Computed values

We ran r2SCAN on r2SCAN+rVV10 geometries on a surface N atom (bonded to 3 Si, and to Al of the adsorbate; 1.5 Å below the adsorbate-free surface's top heavy atom) beside the adsorbed product of the step AlMe2(OiPr) → AlMe(OiPr)* + Me* on beta-Si<sub>3</sub>N<sub>4</sub> (0001) (clean surface) (coverage = 0.67/nm2) (remark: the surface is metastable, as it has a lower form; the product may have lower forms) and found that its Bader charge of N (ground state) is -2.33 e and its Bader charge of N (with the core hole, counting its charge) is -1.75 e.
When Ca-substituted wurtzite GaN, 18.8% on cation sites, with 6.25% of N sites vacant to compensate (single-domain, fully relaxed Ga<sub>39</sub>Ca<sub>9</sub>N<sub>45</sub> supercell, one special quasi-random structure) is calculated with r²SCAN (remark: not checked against measurements), the elastic constant C11 is 232 GPa, the elastic constant C12 is 102 GPa, the elastic constant C13 is 82 GPa, the elastic constant C33 is 238 GPa and the elastic constant C44 is 64 GPa.
When HCO on Ir(211) in the presence of preadsorbed Cp (1.6 × 10¹⁴ cm⁻²) (surface cell area 1.82 nm²) is calculated with rev-vdW-DF2, the net Bader charge on the adsorbate is -0.38 e, the work function change on adsorption is -0.03 eV and the highest harmonic wavenumber of the adsorbate is 2875 cm-1.
We ran ωB97M-V/SMD//B3LYP-D4 on the first transition state in the aqueous cleavage of the Si-O bond of SiF3-OSiF3 (a cluster model of SiO2) by water (helped by H3PO4) (3 further explicit waters, etchant at 1 mol/L, associative path; at this point: Si-O forms) and found that its Si-O Wiberg bond order (bond to the leaving group) is 0.72, its intrinsic atomic orbital charge on the central Si is 2.15 e, its intrinsic atomic orbital charge on the leaving O is -1.01 e and its Si-O Wiberg bond order (forming bond) is 0.04.
When tin atoms randomly occupying molybdenum lattice sites in molybdenum (Mo) (Im-3m, No. 229) (6.0 for every 100 atomic sites of the perfect crystal) is calculated with GGA-PBEsol, the typical distance from Sn to the nearest Sn is 3.30 Å, the typical distance from Sn to the nearest Mo is 2.75 Å and the typical distance from Mo to the nearest Mo is 2.65 Å.
We ran r2SCAN+rVV10 on 5-atom Sb cluster on the Ag(111) surface (most favorable lying-down configuration) and found that its shortest Sb-Sb distance within the cluster is 2.88 Å, its shortest distance to a surface Ag atom is 2.81 Å, its net Bader charge on the cluster is 0.19 e, its net Hirshfeld spin moment on the cluster is 0.0 μB and its adhesion energy against the free cluster frozen in this shape (positive if bound) is 6.79 eV.
We ran GGA-PBEsol on a Sb-on-Zn substitution in zinc-blende ZnSe (F-43m, No. 216) (charge state +1) (remark: from a small supercell, whose images affect the defect strongly) and found that its on-site force constant of Sb (in any direction) is 7.6 eV/Å².
When an O atom (bonded to 4 Hf at 2.09 to 2.48 Å; 2.5 Å from the defect's centre; 4.2 Å into the monoclinic HfO2(010) from the electrode's outer plane) at an O vacancy (4.4 Å into the monoclinic HfO2(010) from the electrode's outer plane) in a stack of monoclinic HfO2(010) between TiN(001) electrodes is calculated with PBEsol ΔSCF on r2SCAN geometries (remark: atoms' shifts narrowly missed their lab check; one small model of the interface; the stack has a lower, rebuilt form), the core-level O 1s binding-energy shift (relative to the same atom without the defect) is 0.15 eV, the initial-state part of the O 1s shift (relative to the same atom without the defect) is 0.24 eV and the final-state (screening) part of the O 1s shift (relative to the same atom without the defect) is -0.09 eV.
We ran DD-PBE0 on HSE06 geometries on a H interstitial defect adjacent to a Ga-on-Si substitution in 4H-silicon carbide (4H polytype, charge -1, spin 1/2, on the quasi-cubic site of Si, about Cs symmetry, nucleus: C with 4 Si at 1.88 to 1.91 Å, 2.3 Å from the atom with the most spin) (remark: this charge is never the stable one) and found that its isotropic ¹³C hyperfine coupling a is 18.2 MHz, its axial ¹³C hyperfine coupling b (A∥ = a + 2b) is 4.13 MHz and its net spin on the atom (in its Voronoi cell) is 0.037 electrons.
When an O atom (bonded to 1 In, 1 Ga and 2 Zn; 2.78 Å from the defect) at an O vacancy holding one H (charge -1; as H on metal; the missing O was bonded to 1 In, 1 Ga and 1 Zn; nearest metals In at 1.6 Å, Zn at 1.9 Å, Ga at 2.1 Å, Ga at 3.1 Å and Ga at 3.3 Å) in amorphous multicomponent oxide with In, Ga and Zn cations in a mole ratio of 1:2:1 is calculated with LAK on r2SCAN geometries (remark: such values missed their lab check; a learned potential made the glass; it may ionize in a larger cell; metals trap two of the electrons, and in HSE06 such forms are almost never as stable as charge +1; includes a lasting rearrangement of the glass), the quadrupole coupling C_Q of ¹⁷O is 3.16 MHz.
We ran r2SCAN on HSE06 geometries on W on Al's site in wurtzite AlN (P63mc) (charge -1, spin 2, about Cs symmetry, nucleus: N with 3 Al at 1.85 to 1.87 Å and 1 W at 2.09 Å, 2.09 Å from the atom with the most spin) (remark: sensitive to the k-mesh) and found that its quadrupole coupling eQVzz/h of ¹⁴N is 0.73 MHz and its net spin on the atom (in its Voronoi cell) is 0.159 electrons.
When gaseous GaCl(NMe2) (name: chloro(dimethylamido)gallium) is calculated with binary-encounter-Bethe (BEB) theory on G0W0 levels//ωB97X-D3(BJ) (remark: this method missed its lab check), the peak total electron-impact ionization cross section is 15.1 Å².
We ran PBE0-D3(BJ)/SMD//B3LYP-D4 on the Si-Si bond-cleavage reaction of SiF<sub>3</sub>-SiH<sub>2</sub>PH<sub>2</sub> with HF<sub>2</sub>⁻ in aqueous medium (P-doped Si cluster model) (associative attack at 1 molar etchant, with 3 more water molecules included explicitly) (remark: this method missed its lab check; in ωB97M-V/SMD it lies below a neighboring minimum, so is no barrier from that side) and found that its Gibbs energy of the fourth transition state relative to the separated reactants (2 H transfers, 25 °C) is 18.7 kJ/mol.
We ran ωB97X-D3(BJ) on the product complex of the gas-phase ligand exchange Ni(acac)2 + AlI3 → Ni(acac)I + Al(acac)I2 (triplet; acac: acetylacetonate) and found that its O-Al distance (additional bond between the two reactants) is 1.80 Å, its O-Al Mayer bond order (additional bond between the two reactants) is 0.72, its total Hirshfeld charge on the first reactant's atoms is 0.37 e and its net spin population on the first reactant's atoms is 1.84.
When an Os-on-Al substitution in α-alumina (charge -2, spin 1/2, about C1 symmetry, nucleus: O with 4 Al at 1.84 to 2.01 Å, 3.2 Å from the atom with the most spin) is calculated with DD-PBE0 on HSE06 geometries (remark: this charge is never the stable one), the isotropic ¹⁷O hyperfine coupling a is -6.03 MHz, the axial ¹⁷O hyperfine coupling b (A∥ = a + 2b) is -0.78 MHz, the quadrupole coupling eQVzz/h of ¹⁷O is 2.05 MHz and the net spin on the atom (in its Voronoi cell) is 0.006 electrons.
When an Y-on-Hf substitution adjacent to a La-on-Hf substitution in zircon-type hafnium silicate (charge 0, spin 1, about C1 symmetry, nucleus: Y with 8 O at 2.19 to 2.60 Å, part of the defect, 5.77 Å from the atom with the most spin) is calculated with PBEsol on HSE06 geometries (remark: the defect's images may have set the spin's place), the net spin on the atom (in its Voronoi cell) is 0.000 electrons.
When an O atom (neighbours Ga at 1.90 Å (which has 4 O), Zn at 1.93 Å (3 O), Zn at 2.14 Å (4 O), In at 2.19 Å (5 O)) in InGaZnO<sub>4</sub> with an amorphous structure (pristine, quenched model 1, 1 eV broadening, energies calibrated against the measured ZnO peak) is calculated with r2SCAN with half a core hole (remark: such values missed their lab check; a learned potential made the glass), the onset of the O K-edge absorption (where the cross-section reaches 0.25 Mb) is 532.45 eV, the centroid of the O K-edge absorption (over 528 to 548 eV) is 538.85 eV, the peak energy of the O K-edge absorption (1st of 3 peaks) is 535.0 eV, the peak energy of the O K-edge absorption (2nd of 3 peaks) is 540.9 eV and the peak energy of the O K-edge absorption (3rd of 3 peaks) is 544.1 eV.
When the aqueous cleavage of the Si-O bond of Si(OH)3-OB(OH)2 (a cluster model of borosilicate glass) by F⁻ with NH4⁺ (reactants plus 3 explicit H2O, preformed etchant complex conc. 1 M, associative mechanism) is calculated with ωB97M-V/SMD//B3LYP-D4 (remark: this method missed its lab check), the Gibbs energy barrier at 25 °C (largest rise from the reactants or any minimum reached first) is 48.5 kJ/mol and the log10 of the Eyring rate per bond in s⁻¹ (25 °C, 1 mol/L of preassociated etchant) is 4.3.
When an O atom (bonded to H and C, and to Si of the surface; donating an H bond to F) of intact adsorbed MeOH on α-quartz SiO2(0001) with 9.7 F per nm² (coverage = 0.70/nm2) is calculated with r2SCAN ΔSCF on r2SCAN+rVV10 geometries (remark: its lab check passed, but had no case like this), the core-level O 1s binding energy (from the vacuum level of the adsorbate-free surface, calibrated to one measured line) is 540.25 eV, the core-level O 1s binding-energy shift (relative to the substrate's own line) is 1.25 eV, the initial-state part of the O 1s shift (relative to the substrate's own line) is 0.58 eV and the final-state (screening) part of the O 1s shift (relative to the substrate's own line) is 0.67 eV.
When a Cl atom (bonded to In, and to Cu of the surface; one of 3 alike) of intact adsorbed InCl3 on bare Cu(111) (coverage 1.14 per nm²) is calculated with r2SCAN ΔSCF on r2SCAN+rVV10 geometries (remark: its lab check passed, but had no case like this; at best metastable, as a reacted form is lower), the core-level Cl 2p3/2 binding energy (from the Fermi level, calibrated to one measured line) is 197.84 eV.
We ran r2SCAN+rVV10 on an individual Ta atom on the (100) surface of Pd (remark: this method missed its lab check on barriers; the adatom is metastable, as it's lower once it enters or rearranges the surface; the slab's magnetism may be an artefact) and found that its barrier for exchange with a surface atom is 0.170 eV.
We ran RPBE on rescaled r2SCAN geometries on F trapped at a vacancy of B in ZrB2 (P6/mmm) (F next to 3 Zr and 4 B, including the vacancy's formation, F taken from HF with release of H2, removed B referred to the pure element) (remark: not checked against measurements) and found that its solution energy (without zero-point energy) is 5.73 eV and its solution energy (with zero-point energy from r2SCAN) is 5.71 eV.
We ran transition-state theory with Eckart tunneling on ωB97M-V//ωB97X-D3(BJ) on the exchange reaction Pt(CH<sub>2</sub>CHCH<sub>2</sub>)<sub>2</sub>(g) + GeH<sub>4</sub>(g) → PtH(CH<sub>2</sub>CHCH<sub>2</sub>)(g) + GeH<sub>3</sub>CH<sub>2</sub>CHCH<sub>2</sub>(g) (remark: not checked against measurements) and found that its log10 of the reaction probability per collision (100 °C, high-pressure limit) is -15.3, its log10 of the reaction probability per collision (200 °C, high-pressure limit) is -12.9, its log10 of the reaction probability per collision (300 °C, high-pressure limit) is -11.4 and its log10 of the reaction probability per collision (400 °C, high-pressure limit) is -10.3.
We ran HSE06 on r2SCAN geometries on an In atom (neighbours O at 2.05, 2.09, 2.11, 2.15 and 2.24 Å; nearest metal Ga at 2.95 Å; 2.57 Å from the defect) at an O vacancy with one H 3.0 Å away (charge 0; as H on metal; the missing O was bonded to 2 In, 1 Ga and 1 Zn; the metals nearest to the vacant site are In at 1.9 Å, In at 2.0 Å, In at 2.6 Å, In at 2.9 Å and In at 3.4 Å) in amorphous multicomponent oxide with In, Ga and Zn cations in a mole ratio of 2:3:1 (remark: not checked against measurements; a learned potential made the glass; the structure isn't a minimum in HSE06; this method's Ga and In couplings were 30 to 70% too small in two measured radicals; the isotropic part lacks core polarization; this form is never the stable one in HSE06) and found that its isotropic ¹¹⁵In hyperfine coupling is 40.9 MHz, its principal ¹¹⁵In hyperfine value (smallest in size) is 37.5 MHz, its principal ¹¹⁵In hyperfine value (middle in size) is 39.7 MHz and its principal ¹¹⁵In hyperfine value (largest in size) is 45.3 MHz.